Calculated properties

[transition-state theory on RPBE with PBEsol's prefactor] isolated Ni adatom at the B-type step (triangular microfacet) on Hf(0001) (remark: the same calculation in r2SCAN+rVV10 missed its lab check on barriers): terrace site-to-site jump frequency per path at 25 °C = 6.9e+08 s⁻¹, terrace site-to-site jump frequency per path at 100 °C = 3.7e+09 s⁻¹, terrace site-to-site jump frequency per path at 250 °C = 2.5e+10 s⁻¹, terrace site-to-site jump frequency per path at 400 °C = 7.1e+10 s⁻¹
[rev-vdW-DF2] amorphous InGaZnO4 with 6.9 OH per nm², band of the O-H stretch of hydrogen-bonded OH bonded to In and Zr (one mode per cell) at the reacting site after the step O-ZrCl3* + H2O → O-ZrCl2(OH)* + HCl (earlier: ZrCl4 binds at O-H and loses Cl as HCl), 1.2 nm² cell (remark: such values missed their lab check in r2SCAN+rVV10; one small patch, and a learned potential made the glass; other bonds also changed, which the equation doesn't show; the product may have lower forms): harmonic vibrational wavenumber ν̃ = 2928 cm-1
[r²SCAN] amorphous 3:1:1 indium-gallium-zinc oxide, Zn atom (bonded to 4 O; 3.69 Å from the defect) at an O vacancy holding one H (charge -1; as H on metal; the missing O was bonded to 2 In and 2 Zn; nearest metals Zn at 1.8 Å, Zn at 1.9 Å, In at 2.1 Å, In at 2.6 Å and Zn at 3.7 Å) (remark: not checked against measurements; a learned potential made the glass; it may ionize in a larger cell; metals trap two of the electrons, and in HSE06 such forms are almost never as stable as charge +1; without the cell's charged background, about 0.2 eV higher per unit of positive charge; with the core hole its sign may differ): initial-state zinc 1s core-electron binding energy minus its mean value in the film without defects = 0.16 eV, initial-state Zn 1s core-level binding energy shift relative to the same atom in the defect-free structure = 0.16 eV
[r²SCAN] TiAlN2 in I41/amd, tetragonal, C bound to the N vacancy, C next to 3 Al and 3 Ti, including the vacancy's formation, C taken from diamond, removed N referred to the pure element (remark: not checked against measurements): heat of solution without zero-point correction = 2.10 eV
[r2SCAN ΔSCF] amorphous In-Ga oxide (In:Ga = 2:1), In atom (with a share of the trapped electrons; neighbours O at 2.13, 2.19, 2.21 and 2.39 Å; nearest metal Ga at 2.86 Å; 1.9 Å from the defect) at an O vacancy (charge 0; the missing O was bonded to 2 In and 1 Ga; nearest metals Ga at 1.6 Å, In at 1.9 Å, In at 2.6 Å, Ga at 3.1 Å and In at 3.6 Å) (remark: not checked against measurements; a learned potential made the glass): ΔEB(In 3d) with respect to the pristine-film In average = -0.13 eV
[rev-vdW-DF2] BH3 adsorbed on Ir(111) precovered with 7.8 Cl per nm², 1.03 nm² cell (remark: the layer rearranges into a higher form than its reference, and a lower one may exist; the search may have missed a lower arrangement of the layer): net atoms-in-molecules (AIM) charge of the adsorbate = 0.23 e, adsorption-induced work function shift Δφ = -0.05 eV, largest harmonic frequency of the adsorbed species = 2540 cm-1
[transition-state theory on rev-vdW-DF2] individual Re atom on an uncovered RuAl(110) substrate (remark: the same calculation in r2SCAN+rVV10 missed its lab check on barriers): single-path hopping rate in the most favorable direction at 25 °C = 4.7e-13 s⁻¹, single-path hopping rate in the most favorable direction at 100 °C = 4.3e-08 s⁻¹, single-path hopping rate in the most favorable direction at 250 °C = 0.020 s⁻¹, single-path hopping rate in the most favorable direction at 400 °C = 27 s⁻¹
[rev-vdW-DF2] the reaction SiH2Cl2* → SiH2Cl* + Cl* on Si-terminated tetragonal WSi2(112) precovered with 4.0 N(CH3)2 per nm², 1.24 nm² cell (remark: the barrier may be too high, as the path starts above the reactants' lowest state): Si–Cl distance in the transition state, breaking bond = 2.26 Å, TS imaginary mode frequency with a frozen slab (absolute value) = 82 cm-1, net QTAIM charge on the adsorbate in the transition state = -0.42 e, ZPE correction to the forward barrier = -0.03 eV
[r²SCAN] amorphous 1:3:6 indium-gallium-zinc oxide, Zn atom (bonded to 4 O; to 5 O without the defect; 2.22 Å from the defect) at interstitial H (charge +1; as a hydroxyl; nearest metals Zn at 2.2 Å, Zn at 2.4 Å, Ga at 2.4 Å, In at 2.7 Å and Zn at 2.8 Å) (remark: such values missed their lab check; a learned potential made the glass): ⁶⁷Zn quadrupolar coupling constant C_Q = 17.5 MHz, asymmetry parameter η of the electric field gradient tensor = 0.46
[r2SCAN + defect scattering theory] CuAl in C2/m, interstitial H next to a vacancy of Cu, vacancy on the 4i Cu site whose nearest neighbor is Al at 2.49 Å, cell with β = 125° (remark: not checked against measurements): direction-averaged residual resistivity per atomic percent in the dilute limit = 6.68 μΩ cm per at.%, specific residual resistivity along the a axis (dilute limit) = 8.27 μΩ cm per at.%, dilute-limit defect resistivity per at.% for current along b = 5.27 μΩ cm per at.%, residual resistivity increase per at.% of defects along [001], dilute limit = 6.35 μΩ cm per at.%
[r2SCAN on r2SCAN+rVV10 geometries] hydrogenated silicon-rich silicon nitride (SRN, a-SiN:H, H atomic fraction 13%) represented by Si52N56H16, reaction Si-Si + HCl → Si-Cl + H-Si of one molecule with one Si-Si bond, lowest value found among bonds of this type (remark: the same calculation in r2SCAN+rVV10 missed its lab check on reaction energies; the glass is a bond-switching model): net reaction energy E_rxn (reference: molecule in vacuum and empty glass matrix, negative values favorable) = -0.72 eV
[harmonic transition-state theory on RPBE//rev-vdW-DF2] reaction OH* → H* + O* on Al/Rh-terminated RhAl(110) precovered with 5.9 Al(CH3) per nm², 1.01 nm² of surface per periodic cell (remark: the surface itself rearranges; the layer rearranges into a higher form than its reference, and a lower one may exist; only an estimate, as no saddle converged): log10 of the forward rate coefficient in s⁻¹ at 200 °C = -7.0, log10 of the forward rate coefficient in s⁻¹ at 300 °C = -3.5, log10 of the forward rate coefficient in s⁻¹ at 400 °C = -1.1
[r2SCAN on HSE06 geometries] bixbyite In2O3 in Ia-3, Al on In's site next to N on O's site, charge +2, spin 1/2, on the In site with 6 O at a mean 2.19 Å, about C1 symmetry, nucleus: In with 5 O at 2.10 to 2.17 Å, 3.04 Å from the atom with the most spin: CQ(¹¹⁵In) = 312 MHz, Voronoi spin population of the atom = 0.010 electrons
[ωB97M-V/SMD//B3LYP-D4] In–O bond-breaking step in the wet etching of In2O3 (modeled by the In(OH)2(H2O)-OIn(OH)2(H2O) cluster) by CH3COOH(aq), plus 3 explicit H2O, etchant conc. 1 M, route beginning with attachment of the incoming group to the metal (remark: this method missed its lab check; the metal has fewer neighbors than in many solids, so may react far more easily than its film; the metal may hold too few waters; ωB97M-V's barriers on metals are below measured ones; forms with a further bridge, which can be much lower, were left out): ΔG‡(25 °C, largest rise from reactants or any earlier minimum) = 37.8 kJ mol⁻¹, log10 of the pseudo-first-order Eyring rate constant per bond in s⁻¹ at 25 °C and 1 mol/L etchant = 6.2
[LAK on r2SCAN geometries] amorphous Ga-Zn oxide (Ga:Zn = 1:5), Zn atom (bonded to 4 O; 3.41 Å from the defect) at an O vacancy holding one H (charge +1; as H on metal; the missing O was bonded to 1 Ga and 3 Zn; nearest metals Zn at 1.7 Å, Zn at 2.1 Å, Zn at 2.2 Å, Ga at 3.0 Å and Zn at 3.4 Å) (remark: such values missed their lab check; a learned potential made the glass): ⁶⁷Zn quadrupolar coupling constant C_Q = 19.9 MHz
[r2SCAN molecular dynamics] α-cristobalite SiO2(101) with 2.4 OSiMe3 and 2.4 OH per nm², one impact of a neutral 50 eV Ar atom, incident along the normal, on a line that passes 1.79 Å from H 0.4 Å above the top and 1.19 Å from H 0.1 Å below the top, slab at 0 K, depths below the host's highest atom, negative above it (remark: one trajectory, not a mean): potential energy gained by the system at time 26.5 fs = 2.86 eV, potential energy gained by the system at time 30.9 fs = 3.25 eV, potential energy gained by the system at time 43.6 fs = 24.61 eV, potential energy gained by the system at time 50.5 fs = 19.53 eV, potential energy gained by the system at time 138.5 fs = 27.64 eV, potential energy gained by the system at time 260.4 fs = 20.55 eV
[ωB97X-D3(BJ)] the reactant complex of the gas-phase ligand exchange GaH2(C2H5) + AlH3 → GaH3 + AlH2(C2H5), singlet: Al-C internuclear distance for the bond formed in going from reactants to products = 3.87 Å, Mayer bond order for the aluminum–carbon bond established in the course of the reaction = 0.00
[scalar-relativistic Hartree-Fock] an isolated pair of neutral Lu and Re atoms, lowest electronic state found, head-on collision, by centre-of-mass energy (remark: not checked against measurements): apsis of the collision at 300 eV = 0.974 Å, apsis of the collision at 1000 eV = 0.751 Å, apsis of the collision at 3000 eV = 0.573 Å
[HISS] zinc monoselenide, Zn vacancy (VZn), spin state with total moment 1 μB for defect charge +1 and 0 μB for defect charge 0 (remark: the same atoms are lower as another defect; such values missed their lab check): vertical emission energy for radiative capture of an electron by the defect in charge state +1 = 2.11 eV, optical ionization energy (vertical) for hole detrapping from charge +1 = 0.75 eV
[RPBE//rev-vdW-DF2] reaction HI* → H* + I* on Rh(111) precovered with 1.9 (MeCp) per nm², 1.57 nm² of surface per periodic cell (remark: any barrier to entering the layer is left out; the saddle is mainly another motion than the bond's breaking): ETS − E(gas-phase reactant) = 0.16 eV
[RPBE] 2H-moly disulfide in P63/mmc, hexagonal, C–C complex (CS–CS), 2H polytype, at the measured lattice, charge -1, D3h symmetry, local vibrational mode: the 2nd highest of 5, shared by the defect's C and C, 2-fold degenerate: ω_harm = 684 cm-1
[LDA on r2SCAN+rVV10 geometries] shorted MIM capacitor with a wurtzite Al0.67Sc0.33N(0001) dielectric and Pt(111) electrodes, 8 cation planes thick, ordered alloy with zigzag chains of the rarer cation, fcc Pt strained to fit the film, abrupt single-domain model, polarized from bottom to top, with one N moved from the film's outermost layer into the electrode at the top interface, one per 55 Å², neutral cell (remark: not checked against measurements): ΔE for N transfer (film → electrode) = 2.66 eV
[r²SCAN] amorphous In-Ga oxide (In:Ga = 1:1), O atom (bonded to 2 In and 1 Ga; 3.28 Å from the defect) at an O vacancy (charge +2; the missing O was bonded to 3 In and 1 Ga; nearest metals In at 2.0 Å, In at 2.1 Å, Ga at 2.3 Å, In at 2.5 Å and Ga at 3.3 Å) (remark: such values missed their lab check; a learned potential made the glass): nuclear quadrupole coupling constant C_Q of ¹⁷O = 2.36 MHz, asymmetry parameter η of the electric field gradient tensor = 0.60
[r2SCAN-D4/SMD//B3LYP-D4] the aqueous cleavage of the Si-C bond of Si(OH)3-CF3 (a cluster model of a low-k film, as made or after a plasma) by acid hydrolysis with H3O⁺, 3 further explicit waters, etchant at 1 mol/L, associative path (remark: this method missed its lab check; the change with temperature is unreliable; probably too high, as the hydronium must stay beside the bond): log10 of the pseudo-first-order Eyring rate constant per bond in s⁻¹ at 80 °C and 1 mol/L etchant = -10.4, log10 of the pseudo-first-order Eyring rate constant per bond in s⁻¹ at 160 °C and 1 mol/L etchant = -8.3
[rev-vdW-DF2//r2SCAN+rVV10] (110) surface of tantalum carrying 4.9 Cl per nm² on the terrace, etch step *TaCl2 + *Cl → TaCl3(g) (the Ta is an adatom, and takes Cl from the terrace), simulation cell with a 1.23 nm² cross-section parallel to the surface (remark: not checked against measurements): reaction energy including product desorption = 4.85 eV, E_rxn to the adsorbed product (lowest-energy configuration found) = 0.33 eV, E_des (from the most stable adsorbed form found) = 4.52 eV
[binary-encounter-Bethe (BEB) theory on G0W0 levels//ωB97X-D3(BJ)] gaseous AlH(iPr), name: hydrido(isopropyl)aluminium (remark: this method missed its lab check): maximum total electron ionization cross section σ_max = 13.3 Å²
[r2SCAN ΔSCF] alpha-tin(II) oxide in P4/nmm, tetragonal, vacancy–F complex (VO–FO), charge +1, atom: F with 4 Sn at 2.30 to 2.44 Å and 3 O at 2.57 to 2.62 Å, part of the defect (remark: such values missed their lab check, which had only other elements): F 1s binding energy minus that of fluorine substituting for oxygen in charge state +1 = -0.14 eV, initial-state term of ΔEB(F 1s) (reference: F on the O site, defect charge +1) = -0.01 eV, final-state contribution to the F 1s core-level shift relative to F on the O site in charge state +1 = -0.13 eV
[rev-vdW-DF2 on r2SCAN+rVV10 geometries] GeSe (amorphous), one H2 molecule, at the minimum-energy site of one simulation cell, centre 2.78 Å from the closest atom of the guest-free glass, closest contact H···Se = 2.73 Å (remark: not checked against measurements; a learned potential made the glass): dissolution energy (referenced to the free gas, negative if favorable) = 0.04 eV
[LDA] Y,P-codoped polar orthorhombic Hf0.5Zr0.5O2 (Pca2₁) with 3.12% Y and 3.12% P on the cation sites, zero stress, single Hf15Zr15YPO64 SQS, lowest-energy unconstrained switching path found, 32 f.u. reversed (remark: not checked against measurements; its saddle is one of uniform reversal): switching barrier Eb = 16.6 meV per formula unit
[RPBE on rescaled rev-vdW-DF2 geometries] subsurface interstitial O under the Si-terminated C49-TiSi2(021) surface, axes a < c < b, the most weakly bound atom of an adsorbed layer of 9.8 O atoms/nm² (8 per cell), with the others left on the surface, most stable site 2.37 to 4.73 Å deep (remark: the same calculation in rev-vdW-DF2 missed its lab check on pure metals; the real surface would probably be partly covered by its own adatoms; the layer reconstructs the surface, and other reconstructions may be lower; a whole plane shifted sideways, so it may depend on the slab's size): relative energy vs. surface O = 2.36 eV
[TASK] near-interface V_Ge in a SiO2/Si0.75Ge0.25(110) stack (Si0.75Ge0.25 strained to the Si lattice), 2.9 Å from interface 1 on the Si0.75Ge0.25 side, at a site with 1 Ge and 3 Si nearest neighbours (remark: one site in one model; one charge is only metastable; the defect moves or rebonds away from this site; a nearby site is lower; a lower state of another sort isn't counted; not converged with the cell's size; the same calculation in HSE06 missed its lab check): thermodynamic charge-state transition energy (+2/+1) from the valence band top of Si0.75Ge0.25 = -0.38 eV
[LAK on r2SCAN geometries] amorphous Ga-Zn oxide (Ga:Zn = 1:1), Zn atom (bonded to 4 O; 3.93 Å from the defect) at an O vacancy (charge +2; the missing O was bonded to 1 Ga and 2 Zn; nearest metals Ga at 2.3 Å, Zn at 2.4 Å, Zn at 2.9 Å, Ga at 2.9 Å and Ga at 3.1 Å) (remark: such values missed their lab check; a learned potential made the glass): ⁶⁷Zn quadrupolar coupling constant C_Q = -31.0 MHz